Simulation summary

PBEsol ΔSCF on r²SCAN geometries run on Ge, complex formed by a substitutional Sb impurity and a substitutional Si impurity (Sb_Ge–Si_Ge), at the measured lattice, charge +1, atom: Sb with 1 Si at 2.58 Å and 3 Ge at 2.63 Å, part of the defect (remark: such values missed their lab check, which had only other elements; one k-point can split like atoms by about 0.3 eV) finished: Sb 3d binding energy minus that of antimony substituting for germanium in charge state +1 = 0.03 eV
r²SCAN ΔSCF run on GaSb, Sb vacancy defect (Vac_Sb), charge +1, atom: Sb with 4 Ga at 2.61 to 2.69 Å, 4.4 Å from the defect (remark: such values missed their lab check, which had only other elements; one k-point can split like atoms by about 0.3 eV) finished: Sb 3d core-level shift relative to the perfect crystal = 0.27 eV, initial-state contribution to the Sb 3d core-level shift relative to the perfect crystal = 0.29 eV, screening contribution to the Sb 3d binding-energy shift with respect to the pristine crystal = -0.02 eV